Computed values

| crystal | case | theory | remark | result |
|---|---|---|---|---|
| gas-phase reaction GeCl3Br → GeCl3 + Br | - | r2SCAN-D4//PBE0-D3(BJ) | - | bond-breaking enthalpy at 298 K 300.9 kJ mol⁻¹ |
| clean molybdenum (110) surface | ordered monolayer of the sulfonic acid C4H10O3S (R-SO3H → RSO3* + ½ H2, R = butyl) | BEEF-vdW on rev-vdW-DF2 geometries | not checked against measurements; a small difference, which magnifies errors | differential reaction energy per molecule from 3.58 to 4.09 molecules/nm² (negative = favorable) -2.9 eV; differential reaction energy per molecule from 4.09 to 4.77 molecules/nm² (negative = favorable) -1.6 eV |
| cubic In2O3 | Ir on the In site (IrIn), on the 8a site with 6 O neighbours at a mean 2.18 Å | HSE | a lower state may be missing | free-to-bound emission linewidth at room temperature (electron capture in charge state +2) 0.56 eV |
| interstitial Tl solute atom in hydrogenated amorphous silicon carbonitride SiCN:H (39% H) | charge +1, mean over cells | DD-PBE0 on r2SCAN geometries | not checked against measurements; the glass is a bond-switching model | barrier to diffuse 10 Å from its lowest-energy site 0.95 eV |